Computed values

rev-vdW-DF2 run on atomic sulfur on the bare Rh(111) surface, θ = 1.01 nm⁻² finished: closest bonding distance of adsorbate S to surface Rh = 2.25 angstrom